DFT results

crystal; space group; case; theory; remark; result
Mg/V co-substituted AlN in the layered hexagonal phase, kept flat, with cation-site fractions of 16.7% and 8.33%, respectively; -; stress-free, one quasi-random Al36Mg8V4N48 cell; DFT (LDA); not checked against measurements; "lattice constant a 3.322 Å; lattice constant c 4.119 Å"
a-InGaZnO (In:Ga:Zn = 5:1:3); -; "O atom (neighbours Zn at 1.87 Å (which has 3 O), Zn at 2.01 Å (4 O), In at 2.16 Å (5 O), In at 2.34 Å (6 O); 3.56 Å from the defect) at an O vacancy (charge +1; the missing O was bonded to 2 In, 1 Ga and 1 Zn; nearest metals Ga at 1.8 Å, Zn at 2.0 Å, In at 2.5 Å, In at 3.0 Å and Ga at 3.5 Å)"; DFT (r2SCAN); "not checked against measurements; a learned potential made the glass; this form is never the stable one in HSE06"; "isotropic ¹⁷O hyperfine coupling -22.4 MHz; principal ¹⁷O hyperfine value (smallest in size) -10.3 MHz; principal ¹⁷O hyperfine value (middle in size) -10.5 MHz; principal ¹⁷O hyperfine value (largest in size) -46.6 MHz"
amorphous TiO2 with 4.1 OH per nm²; -; "reaction MoCl5 → MoCl4* + Cl* at a full inhibitor layer of butanethiol (bound by BuSH + OH* → C4H9S* + H2O; 2.7 per nm²), 1.46 nm² cell, gas at 10 Pa"; transition-state theory on r2SCAN+rVV10; "not checked against measurements; from a constrained structure, not a true saddle; one patch of a glass that a learned potential made; the product can fall back, so it assumes a further step that takes 1 s; with estimated vibrations"; "log10 of the net rate per site in s⁻¹, ignoring competing reactions (250 °C) -6.1; log10 of the net rate per site in s⁻¹, ignoring competing reactions (400 °C) -7.5; log10 of the net rate per site in s⁻¹, ignoring competing reactions (550 °C) -8.7"
amorphous In-Zn oxide (In:Zn = 1:1); -; "Zn atom (neighbours O at 1.93, 1.96, 2.05 and 2.06 Å; H at 1.87 Å; nearest metal Zn at 2.77 Å; 1.87 Å from the defect) at interstitial H (charge 0; as H on metal; nearest metals Zn at 1.6 Å, Zn at 1.9 Å, In at 2.4 Å, Zn at 3.1 Å and Zn at 3.2 Å)"; LAK on r2SCAN geometries; "a learned potential made the glass; the structure isn't a minimum in HSE06; this form is never the stable one in HSE06"; "net s spin on the atom (in its PAW sphere) -0.006 electrons; net p spin on the atom (in its PAW sphere) -0.006 electrons; net d spin on the atom (in its PAW sphere) 0.048 electrons"
hexagonal MoSi2(10-11) surface (Si-terminated) containing one F-on-Mo point defect at a depth of 2.4 Å; -; F relaxes off the site; rev-vdW-DF2; metastable, as the impurity lies over 1 eV lower away from the site; "height of F above the clean surface's top atoms -1.47 Å; displacement of F from the lattice site 1.10 Å; distance from F to the nearest Si 1.79 Å; Bader charge of F -0.93 e; largest displacement of a host atom 0.62 Å"
β-Ga2O3 (C2/m) with Si on 4.17% of the Ga sites (1.6×10²¹ cm⁻³); -; periodic array of neutral dopants, site beside 4 O, at the undoped r2SCAN lattice, site symmetry m, no spin-orbit coupling; TASK on r2SCAN geometries; the same calculation in HSE06 missed its lab check; calculated change in the band gap on doping (between the host-like band edges) -0.042 eV
SiCl3CH3* → SiCl2CH3* + Cl* on the Si-terminated C54-TiSi2(111) surface; -; -; optB88-vdW//rev-vdW-DF2; the same calculation in rev-vdW-DF2 missed its lab check; "activation barrier from the adsorbed reactant 0.78 eV; energy of the transition state relative to the gas-phase reactant 0.27 eV"
amorphous SiO2 with a surface OH concentration of 4.1 per nm²; -; reaction O-H* + SiPh(OMe)3 → O-Si(OMe)3* + C6H6 (first ligand exchange), 1.45 nm² cell; r2SCAN+rVV10; one patch of a glass that a learned potential made; "H-C distance at the transition state (a bond that the reaction forms) 1.14 Å; Si-O distance at the transition state (a bond that the reaction forms) 2.40 Å; O-H distance at the transition state (a bond that the reaction breaks) 1.70 Å; Si-C distance at the transition state (a bond that the reaction breaks) 2.03 Å; lower bound on the transition state's imaginary frequency 136 cm-1"
tetragonal (P42/nmc) HfO2 with Lu on 12.5% of the cation sites and compensating vacancies on 3.12% of the O sites; -; stress-free, one quasi-random Hf28Lu4O62 cell; r2SCAN+rVV10; "this method missed its lab check; the tetragonal cell is distorted, and is tetragonal only on average"; "mean static permittivity (at fixed strain) 36.0; lowest principal static permittivity (at fixed strain) 21.7; middle principal static permittivity (at fixed strain) 35.1; highest principal static permittivity (at fixed strain) 51.0"
sodium aluminum germanide NaAlGe; P4/nmm; r2SCAN structure; DFT (r2SCAN); -; "ballistic conductance per area (across the (001) plane) 0.0170 ×10¹⁵ S/m²; ballistic conductance per area (across the (100) plane) 0.0844 ×10¹⁵ S/m²; ballistic conductance per area (across the (110) plane) 0.0938 ×10¹⁵ S/m²; ballistic conductance per area (across the (101) plane) 0.0757 ×10¹⁵ S/m²; ballistic conductance per area (across the (111) plane) 0.0876 ×10¹⁵ S/m²"
gas-phase reaction ZnH(vinyl) → ZnH2 + C2H2; -; -; ωB97M(2)//PBE0-D3(BJ); not checked against measurements; reaction enthalpy at 298 K 160.4 kJ/mol
gas-phase reaction Rh(OAc)3 + H2 → RhH(OAc)2 + AcOH; -; -; transition-state theory on ωB97M-V//PBE0-D3(BJ); "not checked against measurements; oxidative addition wasn't searched"; "log10 of the rate per molecule in s⁻¹ under 100 Pa of the co-reactant (200 °C) -3.3; log10 of the rate per molecule in s⁻¹ under 100 Pa of the co-reactant (300 °C) -1.9; log10 of the rate per molecule in s⁻¹ under 100 Pa of the co-reactant (400 °C) -0.8"
zinc-blende ZnS(110), with one H2S for each top Zn, a third of them split into SH and H; -; reaction S-H* + HfCl4 → S-HfCl3* + HCl (first ligand exchange), 1.22 nm² cell; transition-state theory on HSE06-D3(BJ)//r2SCAN+rVV10; "r2SCAN+rVV10 missed its lab check on barriers; the products lie above the transition state"; "log10 of the rate constant of crossing the barrier in s⁻¹ (from the adsorbed state, 100 °C) 3.3; log10 of the rate constant of crossing the barrier in s⁻¹ (from the adsorbed state, 200 °C) 5.4; log10 of the rate constant of crossing the barrier in s⁻¹ (from the adsorbed state, 300 °C) 6.7; log10 of the rate constant of crossing the barrier in s⁻¹ (from the adsorbed state, 400 °C) 7.6"
4H-SiC(0001), with one OH on each top Si atom; -; Mo(CO)6 adsorbed, 0.98 nm² cell, gas at 10 Pa; transition-state theory on optB88-vdW//r2SCAN+rVV10; "not checked against measurements; on the hexagonally stacked one of this polytype's two terraces"; log10 of the equilibrium fractional coverage by the intact molecule, ignoring reactions (250 °C) -8.8
2×1-reconstructed clean Si(001) surface at +1.5% biaxial in-plane strain; -; "reaction Ga (second layer) + Si (top layer) → Ga (top layer) + Si (second layer) (direct exchange between the top two layers; the two bonded atoms swap places directly, with no adatom or vacancy to help), 2.44 nm² cell"; HSE06-D3(BJ)//r2SCAN+rVV10; "not checked against measurements; a bare dimer is flat rather than buckled in some state; its electronic state is in doubt; on this stretched face a flat dimer may be lower"; "reaction energy -0.43 eV; reaction energy (to the product, at the best site found) -0.57 eV"
gaseous bis(1-dimethylamino-2-propoxo)nickel (Ni(dmap)2); -; "C atom (bonded to 3 H and C; one of 2 alike), isolated molecule"; HSE06 ΔSCF on r2SCAN+rVV10 geometries; its lab check passed, but lacked some of these elements; "core-level C 1s binding energy (from the vacuum level, calibrated to one measured line) 289.87 eV; core-level C 1s binding-energy shift (relative to C bonded to 4 H in gaseous CH4) -0.97 eV"
aqueous acid attack by H3O⁺ on cluster-modeled SiO2 (Si(OH)2F-OSiH3) with hydrolytic Si-O bond rupture; -; 6 further explicit waters, etchant at 1 mol/L, associative path; ωB97M-V/SMD//B3LYP-D4; "this method missed its lab check; the change with temperature is unreliable; probably too high, as the hydronium must stay beside the bond"; "Gibbs energy barrier at 80 °C (largest rise from the reactants or any minimum reached first) 76.7 kJ/mol; log10 of the Eyring rate per bond in s⁻¹ (80 °C, 1 mol/L of etchant) 1.5; Gibbs energy barrier at 160 °C (largest rise from the reactants or any minimum reached first) 95.2 kJ/mol; log10 of the Eyring rate per bond in s⁻¹ (160 °C, 1 mol/L of etchant) 1.5"
the gas-phase dissociative electron attachment e⁻ + CH2FCHF2 → CH2FCF2 + H⁻; -; parent molecule: 1,1,2-trifluoroethane; CCSD(T)//ωB97X-D3(BJ); not checked against measurements; thermochemical threshold energy at 0 K 3.61 eV
cyclo[CCHCH(O)CHCHCH](ads) + O(ads) → cyclo[CCH(O)CHCCHCH](ads) + OH(ads) on W(110); -; -; rev-vdW-DF2; this method missed its lab check; activation barrier from the separately adsorbed reactants 2.02 eV
amorphous-phase Ga2O3; -; "O atom (bonded to 3 Ga; 3.18 Å from the defect) at interstitial H (charge -1; as H on metal; nearest metals Ga at 1.6 Å, Ga at 2.2 Å, Ga at 2.5 Å, Ga at 2.6 Å and Ga at 3.2 Å)"; DFT (r2SCAN); "not checked against measurements; a learned potential made the glass; usually not the lowest form at this charge; includes a lasting rearrangement of the glass; without the cell's charged background, about 0.2 eV higher per unit of positive charge; with the core hole its sign may differ"; "initial-state O 1s binding-energy shift (relative to its element's mean in the defect-free film) 0.13 eV; initial-state O 1s binding-energy shift (relative to the same atom without the defect) -0.06 eV"
MnO3 → MnO2 + O (gas phase); -; -; PBE0-D3(BJ)//ωB97X-D3(BJ); "not checked against measurements; the double hybrid and the other functionals disagree"; bond dissociation energy at 0 K 3.49 eV
clean RuAl(110) slab; -; "surface Al atom (bonded to 6 Ru and 3 Al, and to C and Mo of the adsorbate; 0.1 Å below the adsorbate-free surface's top heavy atom) beside reacted Mo(CO)6 (split into C5MoO5 (on Al and Ru) and CO (on Al and Ru)), coverage 1.00 per nm²"; PBEsol ΔSCF on r2SCAN+rVV10 geometries; "its lab check passed, but had no case like this; other products may be lower"; core-level Al 2p3/2 binding-energy shift (relative to the substrate's own line) 0.67 eV
a-In-Ga-Zn-O (In:Ga:Zn = 3:1:2) containing an H_i defect; -; charge -1, with H bonded to Ga at 1.73 Å, In at 1.92 Å, In at 2.35 Å, and 2.28 Å from the nearest O; DFT (r2SCAN); "a learned potential made the glass; this method's wavenumbers just missed their lab check"; "highest harmonic wavenumber of H 1438 cm-1; Bader charge of H -0.47 e"
aqueous cleavage of the Si-O bond of SiF3-OSi(CH3)3 (a cluster model of a silylated oxide or low-k film) by acid hydrolysis with H3O⁺; -; 3 further explicit waters, etchant at 1 mol/L, associative path; ωB97M-V/C-PCM//B3LYP-D4; this method missed its lab check; "Gibbs energy of the reactant complex relative to the separated reactants (25 °C) 48.4 kJ/mol; Gibbs energy of the first intermediate relative to the separated reactants (adduct, 25 °C) 72.5 kJ/mol; Gibbs energy of the second transition state relative to the separated reactants (H transfer, 25 °C) 92.3 kJ/mol; Gibbs energy of the second intermediate relative to the separated reactants (adduct, 25 °C) 88.0 kJ/mol; Gibbs energy of the third transition state relative to the separated reactants (H transfer, 25 °C) 85.5 kJ/mol; Gibbs energy of the product complex relative to the separated reactants (25 °C) 67.0 kJ/mol"